Simulation summary

NiCu, (001) film, with a thickness of about 12 Å by DFT (LDA) -> theoretical band gap 0.00 eV
VSnO4 (I41md), (110) surface, 9.2 Å film by hybrid DFT (HSE06) (remark: doubtful) -> theoretical band gap 0.83 eV
Y2RhGa3, (10-10) film, with a thickness of about 14 Å, orientation given in the ordered crystal's own axes by HSEsol -> theoretical band gap 0.00 eV
TiIrO4, (110) film, about 9 Å thick ({100} on the underlying tetragonal axes) by hybrid DFT (HSE06) (remark: doubtful) -> theoretical band gap 0.37 eV
MgAgZn2 (I-4m2), (100) surface, 4.1 Å film by DFT (r2SCAN) -> theoretical band gap 0.00 eV
Ca4La2As3O2 (No. 139) by HSE12s -> theoretical band gap 0.00 eV
Pd5Sn(110) surface (No. 12), 10.8 Å thick film by HSE12 -> theoretical band gap 0.00 eV
MgHfSb (P4/nmm), (001) surface, 7.3 Å film by hybrid DFT (HSE06) -> theoretical band gap 0.00 eV
Fe3Al2(100) surface (No. 43), 8.6 Å thick film by DFT-PBEsol -> theoretical band gap 0.00 eV
La5P4As (Immm) by HISS+SOC -> theoretical band gap 0.22 eV
Cd3Zn2S5, (100) film, t_film ≈ 8 Å, surface ∥ parent {110}_cubic by sX-LDA -> theoretical band gap 2.68 eV
Cs2BeO2(010) surface (No. 12), 11.7 Å thick film by hybrid DFT (HSE06) -> theoretical band gap 2.85 eV